DFT results

When CsPSO2 (Immm) is calculated with GGA-PBEsol (remark: doubtful: the cell and its end members may not have kept one structure), the excess enthalpy over a mechanical mixture of Immm CsPS3 and Immm CsPO3 is 71.31 meV atom⁻¹.

We ran r²SCAN+D3(BJ) on Cs2O5P2S (Imm2, #44) (remark: doubtful: it includes the strain energy of another functional's geometry) and found that its excess enthalpy over a mechanical mixture of Immm CsPS3 and Immm CsPO3 is 41.71 meV atom⁻¹.